DFT results

Compound & Symmetry & System & Method & Remark & Result \\
\hline
Hf3ZrO8 & I-42m & neutral Li interstitial, 24-atom cell, from the pure elements & DFT-LDA & doubtful: it includes the strain energy of another functional's geometry & ΔE$_{f}$ 1.48 eV \\
B4 MgSe & - & (10-10) slab, film thickness 14.6 Å & r²SCAN & - & CBM depth below vacuum 3.29 eV \\